Simulation summary

SiHCl(ads) → SiCl(ads) + H(ads) on Si-terminated C54-phase TiSi₂(111) was studied in rev-vdW-DF2, where its Si-H distance in the transition state (breaking bond) equals 2.32 Å, its magnitude of the transition state's imaginary frequency (rigid slab) equals 437 cm-1, its net Bader charge on the adsorbate in the transition state equals -0.63 e and its zero-point correction to the forward barrier equals -0.08 eV.
SiH₄_ads → SiH₃_ads + H_ads on silicon-terminated tetragonal MoSi₂(112) was studied in rev-vdW-DF2, where its Si-H distance in the transition state (breaking bond) equals 1.83 Å, its magnitude of the transition state's imaginary frequency (rigid slab) equals 117 cm-1, its net Bader charge on the adsorbate in the transition state equals -0.35 e and its zero-point correction to the forward barrier equals -0.04 eV.
Within rev-vdW-DF2, SiHBr* → SiBr* + H* on W(110) is found to have a Si-H distance in the transition state (breaking bond) of 1.94 Å, a magnitude of the transition state's imaginary frequency (rigid slab) of 428 cm-1, a net Bader charge on the adsorbate in the transition state of -0.50 e and a zero-point correction to the forward barrier of -0.05 eV.
the reaction SiH2CH2CHCH2* → SiHCH2CHCH2* + H* on Si-terminated CoSi2(111) was studied in rev-vdW-DF2, where its Si-H distance in the transition state (breaking bond) equals 2.19 Å, its magnitude of the transition state's imaginary frequency (rigid slab) equals 195 cm-1, its net Bader charge on the adsorbate in the transition state equals -1.06 e and its zero-point correction to the forward barrier equals -0.06 eV.